Calculated properties

compound, case, method, remark, result
insertion InF3(g) + SiF2(g) → In(SiF3)F2(g), -, PBE0-D3(BJ)//ωB97X-D3(BJ), -, reaction enthalpy ΔHr (298 K) -289.5 kJ mol⁻¹
the gas-phase protolysis Sc(acac)3 + HCl → Sc(acac)2Cl + Hacac, "Hacac: acetylacetone (enol), acac: acetylacetonate", r²SCAN-D4//ωB97X-D3(BJ), the same calculation in ωB97M-V missed its lab check on transition metals' reaction enthalpies, reaction enthalpy ΔHr (298 K) 23.3 kJ mol⁻¹
gas-phase reaction EtCpRh(CO)2 + HCOOH → Rh(HCOO)(CO)2 + EtCpH, EtCpH: 1-ethylcyclopentadiene, PBE0-D3(BJ)//ωB97X-D3(BJ), the same calculation in ωB97M-V missed its lab check on transition metals' reaction enthalpies, reaction enthalpy ΔHr (298 K) 74.0 kJ mol⁻¹
gas-phase abstraction Cu(P(CH3)3)(acac) + OH → Cu(P(CH2)(CH3)2)(acac) + H2O, acac: acetylacetonate, PBE0-D3(BJ)//ωB97X-D3(BJ), the same calculation in ωB97M-V missed its lab check on transition metals' reaction enthalpies, reaction enthalpy ΔHr (298 K) -79.5 kJ mol⁻¹
vapor-phase abstraction reaction of SiH3N(CH3)2 with fluorine atoms producing SiH2N(CH3)2 and HF, -, PBE0-D3(BJ)//ωB97X-D3(BJ), -, reaction enthalpy ΔHr (298 K) -196.7 kJ mol⁻¹
vapor-phase ligand metathesis of GaH2F with AlH3 giving GaH3 and AlH2F, -, PBE0-D3(BJ)//ωB97X-D3(BJ), not checked against measurements, reaction enthalpy ΔHr (298 K) -84.5 kJ mol⁻¹
gas-phase reaction SiBr3F + HF → SiBr2F2 + HBr, -, CCSD(T)//ωB97X-D3(BJ), -, reaction enthalpy ΔHr (298 K) -61.7 kJ mol⁻¹
gas-phase abstraction Pt(MeCp)(CH3)3 + Br → Pt(cyclo[C(CH2)CHCHCHCH])(CH3)3 + HBr, -, PW6B95-D3(BJ)//ωB97X-D3(BJ), the same calculation in ωB97M-V missed its lab check on transition metals' reaction enthalpies, reaction enthalpy ΔHr (298 K) 15.5 kJ mol⁻¹
gas-phase reaction MoH2Cp2 + cyclo[NHSiH2NHSiH2] → MoH(cyclo[NSiH2NHSiH2])Cp2 + H2, second reactant: a molecular model of a silazane ring of two Si; surface modeled: silicon nitride, PBE0-D3(BJ)//ωB97X-D3(BJ), not checked against measurements; a structure keeps a stray imaginary mode, reaction enthalpy ΔHr (298 K) 26.5 kJ mol⁻¹
gas-phase oxidative addition of SiH2Cl2 to Ir(Me-amd)(CO) to give IrH(Me-amd)(SiHCl2)(CO), "Me-amd: N,N'-dimethylacetamidinate", PBE0-D3(BJ)//ωB97X-D3(BJ), the same calculation in ωB97M-V missed its lab check on transition metals' reaction enthalpies, reaction enthalpy ΔHr (298 K) -273.9 kJ mol⁻¹
gas-phase reaction SiF4 + PH3 → PH2SiF3 + HF, -, PW6B95-D3(BJ)//ωB97X-D3(BJ), -, reaction enthalpy ΔHr (298 K) 126.7 kJ mol⁻¹
gas-phase protolysis MoO2(acac)2 + HN(CH3)2 → MoO2(N(CH3)2)(acac) + Hacac, "Hacac: acetylacetone (enol), acac: acetylacetonate", PBE0-D3(BJ)//ωB97X-D3(BJ), the same calculation in ωB97M-V missed its lab check on transition metals' reaction enthalpies, reaction enthalpy ΔHr (298 K) 33.5 kJ mol⁻¹
gas-phase abstraction reaction of SiF4 with SiCl3 to give SiF3 and SiCl3F, -, PW6B95-D3(BJ)//ωB97X-D3(BJ), -, reaction enthalpy ΔHr (298 K) 40.8 kJ mol⁻¹
insertion SiCl(CH3)3(g) + SiF2(g) → CH3Si(CH3)2SiClF2(g), -, ωB97M-V//ωB97X-D3(BJ), -, "reaction enthalpy ΔHr (298 K) -106.7 kJ mol⁻¹; reaction Gibbs free energy (T = 100 °C, p = 1 bar) -46.8 kJ mol⁻¹; reaction Gibbs free energy (T = 200 °C, p = 1 bar) -29.9 kJ mol⁻¹; reaction Gibbs free energy (T = 300 °C, p = 1 bar) -13.1 kJ mol⁻¹; reaction Gibbs free energy (T = 400 °C, p = 1 bar) 3.7 kJ mol⁻¹"
Ni(tmeda)Cl2 + Cl → Ni(CH3N(CH2)CH2CH2N(CH3)CH3)Cl2 + HCl in the gas phase, tmeda: tetramethylethylenediamine, PW6B95-D3(BJ)//ωB97X-D3(BJ), the same calculation in ωB97M-V missed its lab check on transition metals' reaction enthalpies; spin-contaminated, reaction enthalpy ΔHr (298 K) -93.8 kJ mol⁻¹
the gas-phase ligand exchange CoCl2 + AlH(CH3)2 → CoHCl + Al(CH3)2Cl, -, PW6B95-D3(BJ)//ωB97X-D3(BJ), not checked against measurements, reaction enthalpy ΔHr (298 K) -15.2 kJ mol⁻¹